Computed values

Within DFT (r2SCAN), SrLa3MgAlO8 [No. 38] is found to have a shear modulus of 90 GPa and a Young's modulus of 225 GPa. Within r²SCAN+U, Sr7Cu16FeO24 [No. 5] is found to have a density of 5.52 g/cm³.